First-principles data

| formula | case | functional | remark | result |
|---|---|---|---|---|
| CH₃CH₂O on CH₂CHCHCH₂-precovered Ru(0001) (2.0 CH₂CHCHCH₂/nm²) | 1.02 nm² cell | RPBE//rev-vdW-DF2 | the same calculation in rev-vdW-DF2 missed its lab check on clean surfaces | E_form (ref. CH₄(g), H₂O(g), H₂(g)) 2.09 eV; coverage-induced change in adsorption energy from the clean surface (positive if weaker) 0.26 eV |
| Rh(100) with adsorbed Rh(CH₃)(CO)₂ | - | RPBE//rev-vdW-DF2 | the same calculation in rev-vdW-DF2 missed its lab check | formation energy ΔE_f with respect to solid rhodium and gaseous CH₄, H₂O and H₂ 3.79 eV |